Formula & System & Functional & Remark & Result \\
\hline
β-Si₃N₄(101̄0) (4.5 NH₂/nm², 4.5 NH/nm²) & surface N atom (bonded to 2 H and Si, and to Hf of the adsorbate; donating an H bond to Cl, donating an H bond to N; level with the adsorbate-free surface's top heavy atom; one of 2 alike) beside intact adsorbed HfCl4, 0.76 nm⁻² coverage & HSE06 ΔSCF on r2SCAN+rVV10 geometries & its lab check passed, but had no case like this & N 1s core-level binding energy (CLBE, from the surface's pre-adsorption vacuum level, aligned to one measured peak) 402.78 eV; N 1s CLS relative to the substrate component 1.37 eV \\
α-cristobalite SiO2(101) with 4.9 single silanols per nm² & N atom (in C6H19N3OTa; bonded to 2 C and Ta; N-C 1.45 to 1.46 Å, N-Ta 2.00 Å) of the adsorbed product of the step O-Ta(NMe2)4* + H2O → O-Ta(NMe2)3(OH)* + HNMe2 (earlier: Ta(NMe2)5 binds at O-H and loses NMe2 as HNMe2), coverage 0.61 per nm² & PBEsol ΔSCF on r2SCAN+rVV10 geometries & its lab check passed, but had no case like this; the product may have lower forms & N 1s core-level binding energy (CLBE, from the surface's pre-adsorption vacuum level, aligned to one measured peak) 403.78 eV \\
pristine Ru(0001) & N atom (bonded to 2 C and Mo) of intact adsorbed Mo(NMe2)4, 0.99 nm⁻² coverage & PBEsol ΔSCF on r2SCAN+rVV10 geometries & its lab check passed, but had no case like this; the hole is probably overscreened in this small cell; a charge-transfer final state, so the main line may lie higher & N 1s XPS peak position on a Fermi-referenced binding-energy scale calibrated with one measured line 397.95 eV \\